{"compound": "Ir2Ni6TiSi3", "space_group": "Pm", "method": "r²SCAN", "density [g/cm^3]": 10.20, "mean nearest-neighbor separation [angstrom]": 2.346, "unit cell dimension a [angstrom]": 5.122, "cell length b [angstrom]": 3.762, "lattice parameter c [angstrom]": 7.342, "conventional-cell β [°]": 90.79}
{"compound": "Ca3MgF8", "space_group": "Cmmm", "system": "-1% biaxial strain in the (010) plane", "method": "GGA-PBE", "unit cell dimension a [angstrom]": 7.483, "cell length b [angstrom]": 10.85, "lattice parameter c [angstrom]": 3.805, "density [g/cm^3]": 3.189, "mean nearest-neighbor separation [angstrom]": 2.259, "shortest Mg nearest-neighbour distance [angstrom]": 2.194}
{"compound": "ZrSiO4", "space_group": "P2/c", "method": "MACE-MPA-0 (machine-learned potential)", "formation enthalpy [eV/atom]": -3.00, "experimental value": "ZrSiO4 (zircon, I41/amd): formation enthalpy -2023.8 kJ/mol, or -3.4959 eV/atom (298 K)"}
{"compound": "stannic sulfide (SnS₂)", "space_group": "Fd3̄m, no. 227", "method": "LAK", "remark": "doubtful: it includes the strain energy of another functional's geometry", "formation enthalpy [eV/atom]": -0.51, "experimental value": "SnS2 (P-3m1): formation enthalpy -40 kcal/mol (298 K)"}
{"compound": "ZnGeO2", "space_group": "P4mm", "system": "at 1 GPa", "method": "rev-vdW-DF2", "average volume per atom [Å^3/atom]": 14.4}
{"compound": "CoCu2Al", "space_group": "P4mm", "method": "GGA-PBEsol", "formation enthalpy [eV/atom]": -0.16}
{"compound": "Bi₃SbS₆", "space_group": "R3m, no. 160", "method": "PBE+D3", "calculated lowest direct bandgap [eV]": 0.452}
{"compound": "MoHg7", "space_group": "Fm-3m", "method": "PET-OMat-S (machine-learned potential)", "formation enthalpy [eV/atom]": 0.34}